Compound; Space group; Theory; Remark; Minimum optical phonon frequency ω_min at the Γ point (imaginary modes negative) [1/cm]
Co4Pt3Ni; Immm, no. 71; EAM (force field); -; 89.39
VWCr2; Fm-3m, no. 225; MACE-MPA-0 (machine-learned potential); -; 227.3
YScCS; R3m, no. 160; MACE-MPA-0 (machine-learned potential); -; 160.8
Pd2NiGe4; R-3m, no. 166; GGA-PBEsol; -; 59.65
InAl2C; P63/mmc, no. 194; PET-OMAD-S (machine-learned potential); -; 22.30
PdAgS4; P2/c, no. 13; MACE-MPA-0 (machine-learned potential); doubtful: it relaxed to a cell whose proportions differ from the given one's by over 8%; 42.83
Y2Zn6Ge3; P-62m, no. 189; PET-MAD-S 1.6 (machine-learned potential); -; 61.53
FeNi2; P-62m; GGA-PBEsol; -; 42.81